Calculated properties

CdSnAs2 [No. 55] / r2SCAN+rVV10 / bulk modulus 33 GPa
BiMgTaO6 [No. 102], (110) surface / band alignment in G0W0 (on r2SCAN's bands) / ionisation energy by G0W0 8.88 eV / electron affinity by G0W0 at the most stable face 5.99 eV
AlSiAs4Te3 [No. 147] / r2SCAN+rVV10 / bulk modulus 25 GPa
YHfIr2 [No. 225], (331) surface / r²SCAN / work function 3.5 eV
SrV2O4 [Pmmn], (100) surface, slab: large / learned potential, on a structure that it relaxed and DFT didn't / adsorption energy of H by a learned potential, on a structure that it relaxed and DFT didn't -0.60 eV
hexagonal ZrP / r²SCAN / bulk modulus 142 GPa
Hf2(BO4)(AsO4) [I-4] / r²SCAN / net magnetic moment 0.0 μB per atom
Li2Hf3N4 [Immm] / r²SCAN / formation energy -1.5 eV per atom